First-principles data

compound & space group & system & theory & remark & result & expt. \\
\hline
α-cristobalite GeO2 & P41212 & - & r2SCAN & - & crystal density 3.94 g/cc; E_hull (compound itself excluded from the hull) 72 meV per atom; E_coh 4.93 eV per atom & GeO2 (phase not stated): density = 4.228 g/cm³ (298 K), cohesive energy = 5.01 eV per atom (heats of formation) \\
SnLa2Sb & R-3m & - & r2SCAN & - & E_form -1.10 eV per atom & - \\
Ge2AsTe6 & C2/c & - & r2SCAN+rVV10 & - & net spin moment 0.00 μ_B/atom & - \\
Nb5ZrC5 & Cm & - & r2SCAN & - & V/N 12.5 Å^3/atom & - \\
Hf2GeN & P63/mmc & (10-10)-oriented surface & r2SCAN & - & E_vac − EF 3.34 eV & - \\
antiperovskite Sr3PbO & Pm-3m & (211) surface & the study of a molecule's splitting in DFT (r2SCAN, on a path from the gas that only a learned potential relaxed) & on (211) & kinetic barrier to dissociative adsorption of NH3 gas with the r2SCAN meta-GGA 0.00 eV & - \\
MnCu4Te4 & P-3m1 & - & r2SCAN & - & crystal density 6.59 g/cc; E_hull (compound itself excluded from the hull) 60 meV per atom; E_coh 3.24 eV per atom; total density of states (TDOS) at EF 0.38 per eV per atom & - \\
GeTeSe & P21/m & - & r2SCAN+rVV10 & - & V/N 27.0 Å^3/atom & - \\